Computed values

With DFT-r2SCAN, we obtain for the (100) face of tetragonal GaRuO4 [I4_1md, tetragonal] a surface energy of 1.01 J/m2.
Calculations on the (110) surface of FeGa4Al [I4/mcm] with DFT-r2SCAN yield a surface energy of 0.95 J/m2.
Calculations on the (331) face of cubic ZrNi4In [F-43m, cubic] (no spin) with DFT-PBEsol yield a surface energy of 2.14 J/m2.
With DFT-r2SCAN, we obtain for the (100) face of anosovite-type tantalum(V) nitride a surface energy of 1.44 J/m2.